Computed values

formula, space group, functional, result
Nb5VW4, P4/mmm, r²SCAN, main component V_zz of the EFG tensor at V 0.27 ×10²¹ V/m²; η_Q(V) 0.00; V NQCC (absolute value) 0.343 MHz; frequency of the uppermost V NQR line 0.073 MHz
Ba2Pt2Ag, Immm, r²SCAN, volume-normalised absorption cross-section of a small spherical particle in water over 400–700 nm 17 μm²/μm³; volume-normalised absorption cross-section of a small spherical particle in water over 700–1350 nm 7.1 μm²/μm³
wolframite-type GaTaO4, P2/c, r²SCAN, hole effective mass m_h* at 15° from the (100) normal 1.9 m0; effective hole mass along a direction tilted 15° from the c axis 2.8 m0; hole effective mass along [010] 4.6 m0
ordered Mg1.5Zn0.5Pd, P4/mmm, r²SCAN, Im ε_inter at ħω = 0.5 eV 62; Im ε_inter at ħω = 0.75 eV 57; Im ε_inter at ħω = 1 eV 32; Im ε_inter at ħω = 1.25 eV 27; Im ε_inter at ħω = 1.5 eV 17; Im ε_inter at ħω = 2 eV 12